At the ωB97M-V//ωB97X-D3(BJ) level, gaseous RhCp(CO)(PMe3) (name: carbonyl(cyclopentadienyl)(trimethylphosphine)rhodium) shows a contribution of carbon 2p atomic orbitals to the molecular orbital that loses an electron on vertical ionization of 52 %, a contribution of rhodium 4d atomic orbitals to the molecular orbital that loses an electron on vertical ionization of 36 %, a contribution of oxygen 2p atomic orbitals to the molecular orbital that loses an electron on vertical ionization of 6 % and a root-mean-square (RMS) radius of the orbital from which the electron is removed in vertical ionization of 2.1 Å. At the binary-encounter-Bethe (BEB) theory on Hartree-Fock orbitals with an ωB97M-V threshold level, gaseous Zn(SiCl3)Cl (name: chloro(trichlorosilyl)zinc) (remark: not checked against measurements) shows a k_ion (Maxwellian electrons, kBT = 2 eV) of 2.5e-16 m³/s, a k_ion (Maxwellian electrons, kBT = 3 eV) of 2.6e-15 m³/s, a k_ion (Maxwellian electrons, kBT = 5 eV) of 2e-14 m³/s and a k_ion (Maxwellian electrons, kBT = 10 eV) of 1.1e-13 m³/s. According to scalar-relativistic r2SCAN, an isolated neutral Mn–In atom pair (lowest electronic state identified) has an energy gap between the two lowest electronic configurations found at 2.6 Å of 0.41 eV. At the HSE06-D3(BJ) on r2SCAN+rVV10 geometries level, a parallel bilayer of PtS2 on H-MoTe2 in AbA BcA stacking (site order bottom to top, uppercase = anion, coherently strained layers) (remark: not checked against measurements) shows an out-of-plane potential difference (top minus bottom, in vacuum) of -306.6 mV. At the HSE06 on r2SCAN+rVV10 geometries level, polar orthorhombic ZrO2 (space group 29) with cation-site Gd at 6.25% and compensating O vacancies on 1.56% of the O sublattice (εxx = εyy = +2% referred to the polar phase's (111) plane, this phase's own lowest-energy orientation, one SQS realization, Zr30Gd2O63) (remark: not checked against measurements) shows a total energy relative to the ferroelectric orthorhombic (Pca2_1) film of 0.0 meV per formula unit. At the DFT-r2SCAN level, iron hopping between interstitial positions in 4H-SiC (path: the lowest for long-range travel within one plane, charge +2) (remark: a change of spin could lower the barrier; a rival form or path lies close; the supercell may bias an open shell's anisotropy; not checked against measurements) shows a ∂Em/∂ε_biax in the (001) plane, tensile strain positive of -160 meV/%, a lowest (signed) strain coefficient of the migration energy among orientations, under uniaxial tension along [100] of -129 meV/% and a maximum strain derivative of the migration barrier over orientations, uniaxial stress along [100] (tensile strain positive) of 6 meV/%. At the transition-state theory with Eckart tunneling on CCSD(T)//ωB97X-D3(BJ) level, the gas-phase silylation WF6 + SiH4 → W(SiH3)F5 + HF (remark: not checked against measurements; its basis overbinds saddles with such heavy atoms, so the barrier is probably too low) shows a log10 of the bimolecular rate constant in cm³/(molecule·s) at 100 °C (high-pressure limit) of -43.3, a log10 of the bimolecular rate constant in cm³/(molecule·s) at 200 °C (high-pressure limit) of -36.8, a log10 of the bimolecular rate constant in cm³/(molecule·s) at 300 °C (high-pressure limit) of -32.5 and a log10 of the bimolecular rate constant in cm³/(molecule·s) at 400 °C (high-pressure limit) of -29.4. According to DFT-r2SCAN, O at an interstitial site of the asymmetric 104° (2 -3 5)/(-1 0 -1) grain boundary in NiSi with the MnP structure (156 sites prescreened with a machine-learned potential, this one at rank 19 from the most stable, 0.79 solute atoms per square nanometre) (remark: may depend on the cell's size) has a shortest O-Si contact of 1.68 Å, a q_Bader(O solute) of -1.61 e and an O solute Voronoi volume of 10.2 Å3.